Simulation summary

According to r2SCAN meta-GGA, V3CrAl (C2/m) has a normalized volume derivative of the magnetic moment, (V/M)(dM/dV) of 3.57 and a B of 129 GPa.
At the r²SCAN+rVV10 level, C10H16N4O2 (P-1) shows a mh at 8° to [100] of 6.2 m₀ and a hole effective mass mh* at 18° from [010] of 24 m₀.
According to r²SCAN+rVV10, Ba5Cd2Sb4O2 (C2/m) has a ΔHf of -1.56 eV atom⁻¹.
According to r2SCAN meta-GGA, Sr4Al3Ge (Pmm2) has a bulk modulus K of 32 GPa.
At the r2SCAN meta-GGA level, HfZr4N6 (Cmcm) shows a mean atoms-in-molecules (AIM) charge on Hf of 2.38 e, a mean atoms-in-molecules (AIM) charge on Zr of 2.18 e and a mean atoms-in-molecules (AIM) charge on N of -1.85 e.
At the r2SCAN meta-GGA level, Ca2AlVO6 (P2_1/c) shows an Al NQCC (absolute value) of 0.293 MHz, a frequency of the uppermost Al NQR line of 0.080 MHz, a zz component of the V electric-field-gradient tensor in its principal axis system of -0.33 ×10²¹ V/m², an electric field gradient asymmetry η at the vanadium nucleus of 0.71, a V NQCC (absolute value) of 0.414 MHz and a frequency of the uppermost V NQR line of 0.084 MHz.
According to r²SCAN shifted to the HSE06 gap+SOC, Sb2Te2S (Pnma) has an a-axis refractive index at 589 nm of 5.01, a refractive index for 589 nm light polarised parallel to the b-axis of 1.94 and a refractive index at 589 nm for light polarized along c of 4.10.
According to r2SCAN meta-GGA, Hf3Fe2Ir (P4/mmm) has an avg. Im ε_inter for λ from 800 to 2500 nm of 27.